formula, space group, functional, elastic constant C33 [GPa], elastic constant C44 [GPa], elastic constant C66 [GPa], measured
rock-salt CaTe, -, r2SCAN0, 91.4, 21.5, 21.5, -
hcp Ru, "P6₃/mmc, #194", LDA, 744, 214, 221, "C33 = 640.5 GPa (hexagonal, single crystal, 293 K, ultrasonic), C44 = 189.2 GPa (hexagonal, single crystal, 293 K, ultrasonic), C66 = 187.4 GPa (hexagonal, single crystal, 298 K)"
Cu6 Sn5, "C2/c, #15", BLYP, 86.7, 18.7, 24.0, -
Y₃Al₅O₁₂ garnet, -, LAK, 336, 116, 116, "C44 = 115 GPa (garnet, single crystal, 298 K)"